Simulation summary

| crystal | space group | case | theory | result |
|---|---|---|---|---|
| Pd2CuAl | Fm-3m | (221) surface | DFT-r2SCAN | WF 4.5 eV |
| Ca$_2$MnN$_2$ | C2/m | - | DFT-r2SCAN | net spin moment 0.0 μ_B/atom |
| Ba$_5$SiB$_2$N$_6$ | Imm2 | - | r2SCAN+rVV10 | ρ 4.89 g/cm^3; E$_{compound}$ − E$_{competing}$ phases 108 meV per atom; cohesive energy 5.22 eV per atom |
| Na$_2$Si$_6$O$_{13}$ | C2/c | - | DFT-r2SCAN | atomic volume 14 A^3/atom |
| Li3Mg2Be2Al3S10 | P21 | - | DFT-r2SCAN | r2SCAN electronic dielectric constant 4.14 |
| Li3Cu2Al5S10 | I-42d | - | DFT-r2SCAN | ρ 2.63 g/cm^3; E$_{compound}$ − E$_{competing}$ phases 7 meV per atom; cohesive energy 4.26 eV per atom |
| Sc$_2$O$_2$(SeO$_3$) | P2$_1$/c | - | DFT-r2SCAN | shear modulus G 53 GPa; Young's modulus 133 GPa |
| Tl$_2$Sr$_3$O$_4$ | P$\bar{3}$m1 | - | DFT-HSE06 | calculated band gap 2.8 eV |